Calculated properties

[r²SCAN+rVV10] Ga₁₄Ge₃₁Si₁₉Te₃₆ glass (at.%) (remark: a learned potential made the glass): density = 4.976 g/cm³, Young's modulus = 47.3 GPa, mean coordination = 3.42, mean bond length = 2.558 Å, formation energy = 0.0228 eV/atom
[r²SCAN] amorphous B62Al30Y8 oxynitride with 25% N (remark: a learned potential made the glass): static dielectric constant = 6.54
[r²SCAN+rVV10] amorphous silicon magnesium oxynitride (Mg/(Si+Mg) = 0.09, N/(N+O) = 0.7) (remark: a learned potential made the glass): density = 2.968 g/cm³, Young's modulus = 198 GPa, mean coordination of the cations = 4.12, mean bond length = 1.766 Å, formation energy = -1.56 eV/atom
[HSE] Ge₁₅Si₂₀S₆₅ glass (at.%) (remark: a learned potential made the glass): calculated gap without tail states = 3.20 eV
[r²SCAN+D3] Si₂₀As₂₇S₅₃ glass (at.%) (remark: a learned potential made the glass): calculated gap without tail states = 2.31 eV
[r²SCAN] SiO₂–Y₂O₃–P₂O₅ glass (81.7 mol% SiO₂, 10.1 mol% Y₂O₃, 8.3 mol% P₂O₅) (remark: a learned potential made the glass): static dielectric constant = 5.61
[r²SCAN with HSE06's shift] amorphous Sb39As7Te54 (remark: a learned potential made the glass; this method failed a lab check: Tauc gap, between like materials): calculated Tauc gap = 0.599 eV
[HSE] Ge₁₃Si₇S₈₀ glass (at.%) (remark: a learned potential made the glass): calculated gap without tail states = 3.37 eV
[r²SCAN with HSE06's shift] Si₀.₇₅Sr₀.₁₅Al₀.₁O₀.₇₄N₀.₇₁ glass (remark: a learned potential made the glass): calculated Tauc gap = 5.11 eV, refractive index at 633 nm = 1.774
[r²SCAN] Ga₂₆Ge₄₂Se₃₂ glass (at.%) (remark: a learned potential made the glass): static dielectric constant = 17.5
[r²SCAN] W₃₅Ni₂₅B₁₅P₂₅ glass (at.%) (remark: a learned potential made the glass): density = 11.55 g/cm³, mean coordination = 10.3, mean bond length = 2.531 Å, formation energy = -0.106 eV/atom
[HSE] MgO–Al₂O₃–TiO₂ glass (66.7 mol% MgO, 21.2 mol% Al₂O₃, 12.1 mol% TiO₂) (remark: a learned potential made the glass): calculated gap with tail states = 4.77 eV
[r²SCAN with HSE06's shift] Si₃₀N₁₄O₁₀H₄₆ glass (at.%, density 1.978 g/cm³) (remark: a learned potential made the glass; this method failed a lab check: refractive index): refractive index at 633 nm = 1.861
[r²SCAN with HSE06's shift] Si₀.₉Mg₀.₁O₁.₅N₀.₂₇ glass (remark: a learned potential made the glass): calculated Tauc gap = 5.86 eV, refractive index at 633 nm = 1.563
[r²SCAN] Fe₄₅Co₁₇Ta₈B₃₀ glass (at.%) (remark: a learned potential made the glass): density = 8.669 g/cm³, mean coordination = 11.9, mean bond length = 2.438 Å, formation energy = -0.0532 eV/atom
[r²SCAN] Si₀.₆Al₀.₄O₁.₀₄N₀.₅₁ glass (remark: a learned potential made the glass): static dielectric constant = 7.04
[r²SCAN with HSE06's shift] amorphous Ge49Sb15Se36 (remark: a learned potential made the glass): refractive index at 1550 nm = 4.167
[r²SCAN with HSE06's shift] Ge₃₀Te₃₆Se₃₄ glass (at.%) (remark: a learned potential made the glass): refractive index at 1550 nm = 3.359
[r²SCAN] amorphous Fe64B17Nb10C9 (remark: a learned potential made the glass): density = 7.380 g/cm³, mean coordination = 11.8, mean bond length = 2.489 Å, formation energy = 0.0484 eV/atom
[r²SCAN] amorphous In67Al33 oxide (remark: a learned potential made the glass): static dielectric constant = 13.8
[r²SCAN with HSE06's shift] Ge₂₆Te₂₉Se₄₅ glass (at.%) (remark: a learned potential made the glass): refractive index at 1550 nm = 3.066
[r²SCAN with HSE06's shift] ZnO–In₂O₃–WO₃ glass (83.6 mol% ZnO, 5.8 mol% In₂O₃, 10.6 mol% WO₃) (remark: a learned potential made the glass): refractive index at 633 nm = 2.087
[r²SCAN with HSE06's shift] GeO₂–PbO–HfO₂ glass (50 mol% GeO₂, 37 mol% PbO, 13 mol% HfO₂) (remark: a learned potential made the glass): calculated Tauc gap = 3.92 eV, refractive index at 633 nm = 1.982
[r²SCAN] As₁₅Sb₄₀Te₁₂Se₃₃ glass (at.%) (remark: a learned potential made the glass): static dielectric constant = 34.7
[r²SCAN+rVV10] amorphous Si71Al29 oxynitride with 70% N (remark: a learned potential made the glass): density = 2.970 g/cm³, Young's modulus = 207 GPa, mean coordination of the cations = 4.10, mean bond length = 1.762 Å, formation energy = -1.66 eV/atom
[r²SCAN+rVV10] amorphous Al50Si50 oxynitride with 48% N (remark: a learned potential made the glass): density = 2.967 g/cm³, Young's modulus = 180 GPa, mean coordination of the cations = 4.18, mean bond length = 1.778 Å, formation energy = -2.11 eV/atom
[r²SCAN with HSE06's shift] Se₄₀Te₄₀Ge₂₀ glass (remark: a learned potential made the glass): refractive index at 1550 nm = 3.180
[r²SCAN with HSE06's shift] HfO₂–TiO₂–La₂O₃ glass (63.3 mol% HfO₂, 25.6 mol% TiO₂, 11.1 mol% La₂O₃) (remark: a learned potential made the glass): calculated Tauc gap = 4.51 eV, refractive index at 633 nm = 2.146
[r²SCAN+rVV10] Ag₂₀Ge₁₂Si₁₁S₅₇ glass (at.%) (remark: a learned potential made the glass): density = 3.872 g/cm³, Young's modulus = 31.2 GPa, mean coordination = 3.42, mean bond length = 2.392 Å, formation energy = -0.319 eV/atom
[r²SCAN with HSE06's shift] Si₃₉Te₃₃Se₂₈ glass (at.%) (remark: a learned potential made the glass; this method failed a lab check: Tauc gap, between like materials): calculated Tauc gap = 1.64 eV
[r²SCAN+D3] amorphous Ge25S75 (remark: a learned potential made the glass): formation energy = -0.189 eV/atom
[r²SCAN with HSE06's shift] Si₀.₅₄B₀.₄₆O₁.₅₂N₀.₁₇ glass (remark: a learned potential made the glass): calculated Tauc gap = 5.82 eV, refractive index at 633 nm = 1.501